Q: What does hybrid DFT (HSE06) give for fluorite-type PtSn2 (Fm-3m) (+2.4% biaxial strain in the (110) plane, other dimensions held)?
A: The electronic density of states near the Fermi level (within about 0.2 eV) is 0.293 states/eV per atom, the ⟨vF⟩ is 10.48 10⁵ m/s, the elastic strain energy is 18.55 meV per atom and the ⟨σ∥⟩ (tension positive) is 5.212 GPa.

Q: What does PBEsol+D3(BJ) give for Ba2MgIn3 (Cm) (+1.5% biaxial strain in the (001) plane)?
A: The electronic density of states near the Fermi level (within about 0.2 eV) is 0.568 states/eV per atom.

Task: estimate the hybrid DFT (HSE06) result for Rh3La2Ge (R-3m).
Answer: electronic density of states near the Fermi level (within about 0.2 eV) 0.414 states/eV per atom

Q: What does r²SCAN+SOC give for CuLuGe (P6_3mc)?
A: The electronic density of states near the Fermi level (within about 0.2 eV) is 0.124 states/eV per atom.

Q: What does DFT (LDA) give for ordered Zn0.75Mg0.25 (P6_3/mmc) (same cell size and shape as Zn3Al)?
A: The electronic density of states near the Fermi level (within about 0.2 eV) is 0.305 states/eV per atom.

Q: What does WC give for PtMn2W (P4/mmm) (ε = +1.6% along [110], all other strain components zero)?
A: The electronic density of states near the Fermi level (within about 0.2 eV) is 0.827 states/eV per atom, the ⟨vF⟩ is 3.644 10⁵ m/s, the spin polarization P close to the Fermi level is -37.01 % and the maximum atom-resolved spin moment is 1.345 μ_B.

Q: What does GAM give for Rh3Ge2 (P-3m1)?
A: The electronic density of states near the Fermi level (within about 0.2 eV) is 0.301 states/eV per atom.

Task: estimate the hybrid DFT (HSE06) result for Mo5V3 (P4/mmm).
Answer: electronic density of states near the Fermi level (within about 0.2 eV) 0.462 states/eV per atom

Task: estimate the DFT-PBEsol result for Y4ZnSi3 (P4/mmm) (on the lattice of Y4ZnGa3).
Answer: electronic density of states near the Fermi level (within about 0.2 eV) 0.784 states/eV per atom

Task: estimate the HISS+SOC result for Rh2ZrSc (P4/mmm).
Answer: electronic density of states near the Fermi level (within about 0.2 eV) 0.367 states/eV per atom

Task: estimate the hybrid DFT (HSE06) result for AuMnSc2C (P4/mmm) (under 2 GPa pressure) (remark: not the ground state).
Answer: electronic density of states near the Fermi level (within about 0.2 eV) 0.301 states/eV per atom, spin polarization P close to the Fermi level 21.88 % and maximum atom-resolved spin moment 3.629 μ_B

Task: estimate the LAK result for MoPt (Pmma).
Answer: electronic density of states near the Fermi level (within about 0.2 eV) 0.593 states/eV per atom and ⟨vF⟩ 4.368 10⁵ m/s

Q: What does DFT (LDA) give for Zr3S3SeTe2 (Cm) (+3% biaxial strain in the (001) plane)?
A: The electronic density of states near the Fermi level (within about 0.2 eV) is 0.583 states/eV per atom.

Q: What does DFT (LDA) give for GaCo3Sc2 (R-3m) (ε = +1% along [1-100], all other strain components zero)?
A: The electronic density of states near the Fermi level (within about 0.2 eV) is 1.123 states/eV per atom, the elastic strain energy is 1.080 meV per atom and the axial stress under uniaxial loading (tensile positive) is 2.675 GPa.

Q: What does DFT (LDA) give for MoTaTi2Si4 (Pmm2)?
A: The electronic density of states near the Fermi level (within about 0.2 eV) is 0.522 states/eV per atom.

Task: estimate the r²SCAN+SOC result for TiAgZn2 (Fm-3m).
Answer: electronic density of states near the Fermi level (within about 0.2 eV) 0.588 states/eV per atom and ⟨vF⟩ 3.553 10⁵ m/s

Task: estimate the r²SCAN+rVV10 result for In2NiAgAu2 (P-4m2).
Answer: electronic density of states near the Fermi level (within about 0.2 eV) 0.486 states/eV per atom

Q: What does DFT (r2SCAN) give for Zr4B2TeSe (P-6m2)?
A: The electronic density of states near the Fermi level (within about 0.2 eV) is 0.459 states/eV per atom.

Task: estimate the DFT (LDA) result for V3Ti (Fm-3m).
Answer: electronic density of states near the Fermi level (within about 0.2 eV) 2.007 states/eV per atom and ⟨vF⟩ 3.233 10⁵ m/s

Task: estimate the DFT-PBEsol result for PtGdMgGe2 (I-4m2).
Answer: electronic density of states near the Fermi level (within about 0.2 eV) 0.275 states/eV per atom, spin polarization P close to the Fermi level -25.55 % and maximum atom-resolved spin moment 6.986 μ_B

Q: What does DFT-PBEsol give for Ni2ScSi2 (I4/mmm)?
A: The electronic density of states near the Fermi level (within about 0.2 eV) is 0.723 states/eV per atom, the direction-averaged Drude plasma frequency is 5.047 eV, the ab-plane unscreened plasma frequency is 4.399 eV, the Drude plasma frequency for light polarized along c is 6.140 eV, the bulk resistivity × MFP, directional mean is 8.962 10⁻¹⁶ Ω m² and the basal-plane resistivity scaling figure of merit (ρ0λ) is 11.15 10⁻¹⁶ Ω m².

Q: What does vdW-DF-cx give for PtNiGe (F-43m)?
A: The electronic density of states near the Fermi level (within about 0.2 eV) is 0.580 states/eV per atom and the ⟨vF⟩ is 5.068 10⁵ m/s.

Task: estimate the MN15-L result for ordered In0.5Al0.5P0.5Sb0.5 (R3m) (same cell size and shape as GaAlPSb).
Answer: electronic density of states near the Fermi level (within about 0.2 eV) 0.076 states/eV per atom

Q: What does AM05 give for KSe8 (I4/mmm)?
A: The electronic density of states near the Fermi level (within about 0.2 eV) is 0.532 states/eV per atom.

Task: estimate the DFT (r2SCAN) result for ordered Sn0.5Ge0.5 (P6_3mc) (+1% uniaxial strain parallel to [0001]).
Answer: electronic density of states near the Fermi level (within about 0.2 eV) 0.016 states/eV per atom, elastic strain energy 0.884 meV per atom and axial stress under uniaxial loading (tensile positive) 1.174 GPa

Task: estimate the hybrid DFT (HSE06) result for ordered NbW0.5Mo0.5 (C2/m).
Answer: electronic density of states near the Fermi level (within about 0.2 eV) 0.591 states/eV per atom and ⟨vF⟩ 7.490 10⁵ m/s

Task: estimate the vdW-DF3-opt2 result for InCoSi (P2_1/m).
Answer: electronic density of states near the Fermi level (within about 0.2 eV) 0.531 states/eV per atom

Task: estimate the LAK result for L12 Cu3Ag (Pm-3m) (remark: doubtful).
Answer: electronic density of states near the Fermi level (within about 0.2 eV) 0.335 states/eV per atom and ⟨vF⟩ 9.592 10⁵ m/s

Task: estimate the DFT-PBEsol result for HfSb2 (P4/nmm).
Answer: electronic density of states near the Fermi level (within about 0.2 eV) 0.378 states/eV per atom

Q: What does DFT-PBEsol give for CuIn2Pd5 (I4/mmm) (remark: doubtful)?
A: The electronic density of states near the Fermi level (within about 0.2 eV) is 0.449 states/eV per atom.

Q: What does DFT (LDA) give for CuAg2SbTe4 (I-42m)?
A: The electronic density of states near the Fermi level (within about 0.2 eV) is 0.466 states/eV per atom.

Q: What does TPSS give for Ga7Pd (Fm-3m)?
A: The electronic density of states near the Fermi level (within about 0.2 eV) is 0.416 states/eV per atom.